Br at the O position (BrO) in monoclinic HfO2 (space group P21/c) (O site, CN = 3 (Hf), d_avg = 2.08 Å, M = 0 μB (q = +5), 1 μB (q = +4)) was studied in HISS (remark: it has rearranged away from the named sites; a lower electronic state was found; one charge is never the lowest (negative U); an unsure charge correction; the host also self-traps holes; such values missed their lab check), where its vertical photoionization energy (hole release from charge +5) equals 3.14 eV.